* YRhInAl4 [P4/mmm]: r²SCAN Fermi-level DOS projected onto Y 4d orbitals (per eV per Y atom) 0.42, Fermi-level DOS projected onto Rh 4d orbitals (per eV per Rh atom) 0.24, Fermi-level DOS projected onto In 5s orbitals (per eV per In atom) 0.006, Fermi-level DOS projected onto In 5p orbitals (per eV per In atom) 0.17, Fermi-level DOS projected onto Al 3p orbitals (per eV per Al atom) 0.18
* YCo3C [No. 221]: r²SCAN Fermi-level DOS projected onto Y 4d orbitals (per eV per Y atom) 0.19, Fermi-level DOS projected onto Co 3d orbitals (per eV per Co atom) 0.43, Fermi-level DOS projected onto C 2p orbitals (per eV per C atom) 0.29
* SrZrNi10 [No. 47]: r²SCAN Fermi-level DOS projected onto Sr 4d orbitals (per eV per Sr atom) 0.22, Fermi-level DOS projected onto Zr 4d orbitals (per eV per Zr atom) 0.48, Fermi-level DOS projected onto Ni 3d orbitals (per eV per Ni atom) 0.72
* ScMgRu4Ga2 [No. 123]: r²SCAN Fermi-level DOS projected onto Sc 3d orbitals (per eV per Sc atom) 0.39, Fermi-level DOS projected onto Ru 4d orbitals (per eV per Ru atom) 1.48, Fermi-level DOS projected onto Ga 4s orbitals (per eV per Ga atom) 0.11, Fermi-level DOS projected onto Ga 4p orbitals (per eV per Ga atom) 0.30
* Ca6Rh2Ag [No. 71]: r²SCAN Fermi-level DOS projected onto Ca 3d orbitals (per eV per Ca atom) 0.36, Fermi-level DOS projected onto Rh 4d orbitals (per eV per Rh atom) 0.31, Fermi-level DOS projected onto Ag 4d orbitals (per eV per Ag atom) 0.027
* Cr2RhC [No. 160]: r²SCAN Fermi-level DOS projected onto Cr 3d orbitals (per eV per Cr atom) 1.11, Fermi-level DOS projected onto Rh 4d orbitals (per eV per Rh atom) 0.77, Fermi-level DOS projected onto C 2p orbitals (per eV per C atom) 0.14
* Ba2Au3Zn4Al [No. 115]: r²SCAN Fermi-level DOS projected onto Ba 5d orbitals (per eV per Ba atom) 0.85, Fermi-level DOS projected onto Au 5d orbitals (per eV per Au atom) 0.063, Fermi-level DOS projected onto Zn 3d orbitals (per eV per Zn atom) 0.007, Fermi-level DOS projected onto Al 3p orbitals (per eV per Al atom) 0.71
* Y3Cu4Zn4 [No. 71]: r²SCAN Fermi-level DOS projected onto Y 4d orbitals (per eV per Y atom) 1.43, Fermi-level DOS projected onto Cu 3d orbitals (per eV per Cu atom) 0.098, Fermi-level DOS projected onto Zn 3d orbitals (per eV per Zn atom) 0.013
* Ca2NiRh3Ge4 [No. 115]: r²SCAN Fermi-level DOS projected onto Ca 3d orbitals (per eV per Ca atom) 0.40, Fermi-level DOS projected onto Ni 3d orbitals (per eV per Ni atom) 0.58, Fermi-level DOS projected onto Rh 4d orbitals (per eV per Rh atom) 0.63, Fermi-level DOS projected onto Ge 4s orbitals (per eV per Ge atom) 0.050, Fermi-level DOS projected onto Ge 4p orbitals (per eV per Ge atom) 0.48
* ScCo2AlC [No. 63]: r²SCAN Fermi-level DOS projected onto Sc 3d orbitals (per eV per Sc atom) 0.53, Fermi-level DOS projected onto Co 3d orbitals (per eV per Co atom) 0.78, Fermi-level DOS projected onto Al 3p orbitals (per eV per Al atom) 0.23, Fermi-level DOS projected onto C 2p orbitals (per eV per C atom) 0.27
* Ba2RuZnN [No. 123]: r2SCAN+rVV10 Fermi-level DOS projected onto Ba 5d orbitals (per eV per Ba atom) 0.60, Fermi-level DOS projected onto Ru 4d orbitals (per eV per Ru atom) 0.60, Fermi-level DOS projected onto Zn 3d orbitals (per eV per Zn atom) 0.005, Fermi-level DOS projected onto N 2p orbitals (per eV per N atom) 0.16
* LaNiIrGa2 [No. 129]: r²SCAN Fermi-level DOS projected onto La 5d orbitals (per eV per La atom) 0.65, Fermi-level DOS projected onto La 4f orbitals (per eV per La atom) 0.069, Fermi-level DOS projected onto Ni 3d orbitals (per eV per Ni atom) 0.48, Fermi-level DOS projected onto Ir 5d orbitals (per eV per Ir atom) 0.22, Fermi-level DOS projected onto Ga 4s orbitals (per eV per Ga atom) 0.038, Fermi-level DOS projected onto Ga 4p orbitals (per eV per Ga atom) 0.39
* Ti20Al3Si9 [No. 6]: r²SCAN Fermi-level DOS projected onto Ti 3d orbitals (per eV per Ti atom) 0.74, Fermi-level DOS projected onto Al 3p orbitals (per eV per Al atom) 0.14, Fermi-level DOS projected onto Si 3p orbitals (per eV per Si atom) 0.077
* Sc6Fe2Sn [No. 71]: r²SCAN Fermi-level DOS projected onto Sc 3d orbitals (per eV per Sc atom) 0.71, Fermi-level DOS projected onto Fe 3d orbitals (per eV per Fe atom) 0.54, Fermi-level DOS projected onto Sn 5s orbitals (per eV per Sn atom) 0.009, Fermi-level DOS projected onto Sn 5p orbitals (per eV per Sn atom) 0.093
* Sr3Pt2P4 [No. 12]: r²SCAN Fermi-level DOS projected onto Sr 4d orbitals (per eV per Sr atom) 0.27, Fermi-level DOS projected onto Pt 5d orbitals (per eV per Pt atom) 0.40, Fermi-level DOS projected onto P 3p orbitals (per eV per P atom) 0.41
* Ti4WZn3 [No. 123]: r²SCAN Fermi-level DOS projected onto Ti 3d orbitals (per eV per Ti atom) 0.79, Fermi-level DOS projected onto W 5d orbitals (per eV per W atom) 0.53, Fermi-level DOS projected onto Zn 3d orbitals (per eV per Zn atom) 0.012